Calculated properties

According to ωB97M-V//ωB97X-D3(BJ), the gas-phase dissociation Ge(CF3)⁺ (rearranged) → Ge⁺ + CF3 (remark: not checked against measurements) has a 0 K dissociation energy of 3.11 eV.

At the HSE06 level, a vacancy of Ga next to a vacancy of N in wurtzite GaN (P63mc) (charge +1, spin 1/2, about C1 symmetry, nucleus: N with 4 Ga at 1.94 to 1.96 Å, 2.98 Å from the atom with the most spin) shows a principal component of A(¹⁴N) with the smallest absolute value of 2.40 MHz, a ¹⁴N HFC principal value Aii (second largest in magnitude) of 2.41 MHz, a ¹⁴N HFC tensor principal value of greatest magnitude of 8.38 MHz and a core spin-polarisation contribution to the ¹⁴N Fermi contact term of -1.87 MHz.